At the DFT (PBEsol) level, BaSrAs4O12 (P2/m) shows a mean distance from the As site to its 6 nearest neighbours of 1.859 Å. At the DFT (PBE) level, Y2TaAsO8 (Cm) shows a mean distance from the As site to its 6 nearest neighbours of 1.871 Å. According to DFT (PBE), Sb5As3 (Cm, #8) has a mean distance from the As site to its 6 nearest neighbours of 3.105 Å. According to DFT (PBE), Pb2AsTaS6 (C2/m, #12) has a mean distance from the As site to its 6 nearest neighbours of 2.577 Å.